We ran SevenNet-l3i5 (machine-learned potential) on CaRhSn5 (space group P4/mmm) and found that its V/N is 24.7 Å³ per atom.

We ran DFT (PBEsol) on cubic Mn₂FeAl (space group F4̄3m) (remark: doubtful) and found that its elastic constant C12 is 145.6 GPa, its elastic constant C44 is 121.7 GPa, its maximum spin magnetic moment on a single atom is 2.290 Bohr magnetons, its Poisson's ratio (Voigt–Reuss–Hill average) is 0.299, its longitudinal sound speed in the polycrystalline material is 6.322 km/s and its speed of sound (shear waves, polycrystal) is 3.384 km/s.

We ran HSE12 on Pt2Cu (space group C2/c) and found that its average DOS within approximately ±0.2 eV of the Fermi level is 0.606 states/eV per atom.

We ran OFR2 on delafossite silver aluminum oxide (space group R3̄m) (biaxially strained by +0.8% in the (0001) plane) and found that its energy relative to the unstrained structure is 1.472 meV per atom and its average of the two in-plane principal stresses (tension taken as positive) is 2.861 GPa.